Calculated properties

DFT-r2SCAN gives VCr (Pm-3m) (remark: doubtful) an energy of mixing from V and Cr in the Im-3m structure of -83.72 meV/atom.
BLYP gives VCr3 (Fm-3m) (remark: doubtful) an energy of mixing from V and Cr in the Im-3m structure of -64.96 meV/atom.